DFT results

PtAg4Au3 (C2/m, monoclinic) was studied in r2SCAN, where its nearest neighbours (Ag–Ag) equals 2.85 Å, its nearest neighbours (Au–Au) equals 2.85 Å, its nearest neighbours (Pt–Ag) equals 2.86 Å and its nearest neighbours (Pt–Au) equals 2.86 Å.

Within r2SCAN, HgCrPoO6 (C2/c) is found to have a nearest neighbours (Cr–O) of 1.65 Å, a nearest neighbours (Hg–O) of 1.99 Å and a nearest neighbours (Po–O) of 2.08 Å.

Within r2SCAN+U, CrHfF6 (I4/mmm, tetragonal) is found to have a nearest neighbours (Hf–F) of 1.98 Å and a nearest neighbours (Cr–F) of 2.01 Å.

Au4ZnGa2 (R-3m) was studied in r2SCAN, where its nearest neighbours (Au–Ga) equals 2.60 Å and its nearest neighbours (Au–Zn) equals 2.71 Å.

Within r2SCAN+rVV10, K3Dy3US8 (R-3m, rhombohedral) is found to have a nearest neighbours (U–S) of 2.72 Å, a nearest neighbours (Dy–S) of 2.74 Å and a nearest neighbours (K–S) of 3.18 Å.

Within r2SCAN, LaPd2ZnAl (I-4m2, tetragonal) is found to have a nearest neighbours (Pd–Al) of 2.55 Å, a nearest neighbours (Pd–Zn) of 2.55 Å and a nearest neighbours (La–Pd) of 3.24 Å.

Cu2Ta3S6 (Cmc2_1, orthorhombic) was studied in r2SCAN, where its nearest neighbours (Cu–S) equals 2.19 Å and its nearest neighbours (Ta–S) equals 2.45 Å.

Within r2SCAN+rVV10, C8H8I2NO2Rh (P-1, triclinic) is found to have a nearest neighbours (H–C) of 1.08 Å, a nearest neighbours (C–O) of 1.14 Å, a nearest neighbours (N–C) of 1.35 Å, a nearest neighbours (Rh–C) of 1.83 Å and a nearest neighbours (Rh–I) of 2.68 Å.

Within r2SCAN, Ac2AsH2I (P-3m1, trigonal) is found to have a nearest neighbours (Ac–H) of 2.54 Å, a nearest neighbours (Ac–As) of 3.16 Å and a nearest neighbours (H–I) of 3.40 Å.

CsPH2 (Imm2, orthorhombic) was studied in r2SCAN+rVV10, where its nearest neighbours (P–H) equals 1.43 Å and its nearest neighbours (Cs–H) equals 3.10 Å.

Within r2SCAN, Li2Ti2RhIrGa2 (P-4m2, tetragonal) is found to have a nearest neighbours (Li–Ga) of 2.62 Å, a nearest neighbours (Li–Ti) of 2.62 Å, a nearest neighbours (Rh–Ga) of 2.62 Å and a nearest neighbours (Ti–Ir) of 2.62 Å.

BaCeMoN4 (P2_1/m, monoclinic) was studied in r2SCAN, where its nearest neighbours (Mo–N) equals 1.80 Å, its nearest neighbours (Ce–N) equals 2.32 Å and its nearest neighbours (Ba–N) equals 2.67 Å.

Within r2SCAN, LaPtGeSi2 (I4mm) is found to have a nearest neighbours (Pt–Si) of 2.42 Å, a nearest neighbours (Pt–Ge) of 2.53 Å and a nearest neighbours (La–Si) of 3.22 Å.

Within r2SCAN, CoNi14In (Amm2, orthorhombic) is found to have a nearest neighbours (Ni–Ni) of 2.43 Å, a nearest neighbours (Co–Ni) of 2.48 Å and a nearest neighbours (Ni–In) of 2.50 Å.

Within r2SCAN+rVV10, KICl4 (I4/mcm) is found to have a nearest neighbours (I–Cl) of 2.52 Å and a nearest neighbours (K–Cl) of 3.17 Å.

Within r2SCAN+rVV10, Ba2GaAsTe5 (Cmc2_1, orthorhombic) is found to have a nearest neighbours (Ga–Te) of 2.60 Å, a nearest neighbours (As–Te) of 2.67 Å and a nearest neighbours (Ba–Te) of 3.43 Å.

Cs2LiAs (Cmcm, orthorhombic) was studied in r2SCAN+rVV10, where its nearest neighbours (Li–As) equals 2.47 Å and its nearest neighbours (Cs–Cs) equals 3.74 Å.

Within r2SCAN, Sc2Ti3Co2 (C2/m, monoclinic) is found to have a nearest neighbours (Ti–Co) of 2.40 Å and a nearest neighbours (Sc–Co) of 2.69 Å.

Within r2SCAN+rVV10, Bi3Se3S (P2_1/m, monoclinic) is found to have a nearest neighbours (Bi–Se) of 2.69 Å and a nearest neighbours (Bi–S) of 2.85 Å.

Within r2SCAN, MoPt8 (I4/mmm, tetragonal) is found to have a nearest neighbours (Pt–Pt) of 2.70 Å and a nearest neighbours (Mo–Pt) of 2.73 Å.

Within r2SCAN, Li4DySc3Se8 (R-3m) is found to have a nearest neighbours (Sc–Se) of 2.72 Å, a nearest neighbours (Li–Se) of 2.73 Å and a nearest neighbours (Dy–Se) of 2.81 Å.

Y2AuGa (Amm2, orthorhombic) was studied in r2SCAN, where its nearest neighbours (Au–Ga) equals 2.86 Å, its nearest neighbours (Y–Ga) equals 3.02 Å and its nearest neighbours (Y–Au) equals 3.03 Å.

Within r2SCAN, YAgOS (R-3m, rhombohedral) is found to have a nearest neighbours (Y–O) of 2.23 Å and a nearest neighbours (Ag–S) of 2.57 Å.

Rb2NaUS4 (P2/m, monoclinic) was studied in r2SCAN+rVV10, where its nearest neighbours (U–S) equals 2.53 Å, its nearest neighbours (Na–S) equals 2.86 Å and its nearest neighbours (Rb–S) equals 3.21 Å.

Within r2SCAN+U, CuMg30CrO32 (P4/mmm, tetragonal) is found to have a nearest neighbours (Cr–O) of 1.97 Å, a nearest neighbours (Mg–O) of 2.01 Å and a nearest neighbours (Cu–O) of 2.19 Å.

Within r2SCAN, YPtIn2 (Cmcm, orthorhombic) is found to have a nearest neighbours (Pt–In) of 2.75 Å and a nearest neighbours (Y–Pt) of 3.01 Å.

Within r2SCAN, BaRh2Ga2 (Fddd, orthorhombic) is found to have a nearest neighbours (Rh–Ga) of 2.43 Å and a nearest neighbours (Ba–Rh) of 3.42 Å.

Within r2SCAN, Y8Ge3SeS4 (R-3m, rhombohedral) is found to have a nearest neighbours (Y–S) of 2.82 Å, a nearest neighbours (Y–Ge) of 2.83 Å and a nearest neighbours (Y–Se) of 2.90 Å.

Within r2SCAN+rVV10, C5H7CdCl2N3O3 (P-1, triclinic) is found to have a nearest neighbours (O–H) of 0.97 Å, a nearest neighbours (N–H) of 1.02 Å, a nearest neighbours (C–H) of 1.08 Å, a nearest neighbours (C–O) of 1.26 Å, a nearest neighbours (C–N) of 1.32 Å and a nearest neighbours (Cd–O) of 2.29 Å.

La3Pd5Al6 (Pmmn, orthorhombic) was studied in r2SCAN, where its nearest neighbours (Pd–Al) equals 2.58 Å and its nearest neighbours (La–Pd) equals 3.03 Å.

Sc3FeAu2 (P4/mmm, tetragonal) was studied in r2SCAN, where its nearest neighbours (Sc–Fe) equals 2.80 Å and its nearest neighbours (Sc–Au) equals 2.91 Å.

AgPbScF6 (P-31c) was studied in r2SCAN, where its nearest neighbours (Sc–F) equals 2.02 Å, its nearest neighbours (Ag–F) equals 2.45 Å and its nearest neighbours (Pb–F) equals 2.47 Å.